lithium metaniobate (space group R3m) / DFT-PBEsol / unit cell dimension a: 5.507 Å / lattice parameter c: 7.016 Å / density ρ: 3.997 g/cm^3 / mean distance to the closest neighbouring atom: 1.898 Å / mean interatomic distance between lithium and its 3 nearest neighbouring atoms: 2.018 Å [experimental value: LiNbO3 (R3c): density 4700 kg/m³ (single crystal, trigonal 3m)]
(11-20) NiFe surface (space group R-3m), 8.8 Å film / PW91 / electronic DOS in a window of about ±0.2 eV centered on the Fermi energy: 1.107 states/eV per atom / spin polarisation in the vicinity of the Fermi level: -63.04 % / maximum site-projected spin moment: 2.923 μB
CuSe (space group F-43m), (110) surface, 3.8 Å film / PBE+D3 / vacuum work function: 5.6 eV
CSi5 (space group P-6m2), point defect Sb_Si (site 5 of 5), 1 in 30 / DFT-r2SCAN / electronic DOS in a window of about ±0.4 eV centered on the Fermi energy: 0.147 states/eV per atom
ordered W0.5Mo0.5O2 (space group Cm), freestanding sheet, 2 layers / HSEsol / E_vac − E_VBM: 7.1 eV
TiSiN2O (space group P1), neutral point defect Si_Ti, 30-atom cell, from the pure elements / DFT-PBEsol (remark: doubtful: it includes the strain energy of another functional's geometry) / defect formation energy: 0.4 eV
In4PSb2As (space group Pm) / PET-OMat-S (machine-learned potential) / Hill shear modulus: 23.27 GPa / E_Hill: 59.28 GPa / maximum phonon frequency at Γ (simulation cell): 279.1 cm^-1 / excess enthalpy over a mechanical mixture of Pmm2 In4PSb3 and Pmm2 In4PAs3: 3.672 meV atom⁻¹ / Voigt-Reuss-Hill Poisson ratio ν_VRH: 0.274 / Vickers hardness (empirical model): 3.513 GPa
In3NPAs (space group P3m1), neutral point defect As_P (site 1 of 2), 36-atom cell, from the pure elements / MACE-MPA-0 (machine-learned potential) / defect formation energy: 0.0 eV